We ran LAK on r2SCAN geometries on a Ga atom (bonded to 4 O; 3.25 Å from the defect) at an O vacancy holding one H (charge +1; as H on metal; the missing O was bonded to 2 In and 1 Ga; nearest metals Ga at 1.8 Å, In at 2.3 Å, In at 2.4 Å, Ga at 3.3 Å and Zn at 3.4 Å) in amorphous InGaZnO4 with a low mass density of 4.75 g cm⁻³ (remark: such values missed their lab check; a learned potential made the glass; the sign means little, as η is near 1) and found that its C_Q (e²qQ/h) of ⁷¹Ga is -14.2 MHz.